Calculated properties

[MS0] TiNbMoZn (space group P4mm): density of states within about 0.2 eV of the Fermi level = 0.789 states/eV per atom, mean Fermi velocity = 2.928 10⁵ m/s
[HISS] B1 YN, +1.5% biaxial strain in the (001) plane: lowest optical phonon at the zone centre (negative if imaginary) = 194.7 cm⁻¹
[HSE06 hybrid DFT] SrSnN2 (space group I-42d, tetragonal), on the lattice of CaSnN2: mean distance to the nearest neighbour = 2.131 Å, mean distance from the Sr site to its 4 nearest neighbours = 2.459 Å
[PBEsol+D3(BJ)] InAuI2 (space group C2/m): lowest optical phonon at the zone centre (negative if imaginary) = 28.21 cm⁻¹
[rev-vdW-DF2] AuInPd (space group F-43m, cubic): volume = 20.9 Å³/atom
[HSE06+D3(BJ)] LaFAt2 (space group R3m, rhombohedral): volume = 31.1 Å³/atom
[optB88-vdW] ZrSnS3Te (space group P3m1, trigonal): density of states within about 0.2 eV of the Fermi level = 0.149 states/eV per atom
[MACE-MPA-0 (machine-learned potential)] SrTiSb (space group I4/mmm, tetragonal): bulk modulus = 39 GPa
[HISS] B2AsN (space group P-4m2), +1% biaxial strain in the (001) plane: computed band gap = 1.24 eV
[PET-OMat-S (machine-learned potential)] BeCd2Se3 (space group P3m1, trigonal): volume = 25.5 Å³/atom
[AM05] 2H delafossite AgAlO2, -1.5% biaxial strain in the (11-20) plane: computed smallest direct gap = 2.751 eV
[r2SCAN meta-GGA] HfTaZn (space group Fmmm, orthorhombic): electron-phonon coupling constant λ = 0.611, electrons' mean free path at 300 K = 2.896 nm
[PET-OMat-S (machine-learned potential)] Cu3AgSi2Se6 (space group P1, triclinic): shear modulus (Hill average) = 22.97 GPa, Young's modulus (Hill average) = 61.02 GPa, highest zone-centre vibration of the computed cell = 422.5 cm⁻¹, energy of mixing from Cu2SiSe3 and Ag2SiSe3 in the Cmc21 structure = 7.133 meV/atom, Poisson's ratio (Hill average) = 0.328, longitudinal speed of sound in a polycrystal = 4.176 km/s
[HSE06 hybrid DFT] In7P5Sb2 (space group R3m, rhombohedral): computed band gap = 0.00 eV
[HSE12] AuAg (space group Pmma, orthorhombic): computed band gap = 0.00 eV
[r2SCAN meta-GGA] Li2PdH6 (space group Fm-3m, cubic): density = 2.826 g/cm³, mean distance to the nearest neighbour = 1.782 Å, lattice constant a = 6.671 Å, mean distance from the Li site to its 12 nearest neighbours = 2.359 Å